(Ca, Hf) co-substituted perovskite SrTiO3 (1 Ca on Sr sites and 1 Hf on Ti sites per 8 formula units), SG P1, 1 SQS cell, unstressed, pc axes a ≤ b ≤ c by DFT-LDA (remark: not checked against measurements; the perovskite cell's tilts and polarity may come from its cation order; omits the quantum motion that keeps real SrTiO3 non-polar; includes local shifts around the defects) -> average polar shift of Ti in the a direction 0.042 Å, average Ti polar off-centering along b 0.061 Å, average polar displacement of Ti along c 0.022 Å